DFT results

Task: estimate the r²SCAN result for the coincidence interface of Pnma NiSi(010) with Ta-terminated WC-type TaN(0001) (5:19 lattice match, 7.4° rotation, strains of 3.5% and -3% in TaN) (remark: not checked against measurements; an idealized interface; the partner is strained, as a thick film wouldn't be; a lower structure may exist).
Answer: work of separation for cohesive failure in the NiSi, leaving its interfacial layer bonded to the other side 3.08 J m⁻²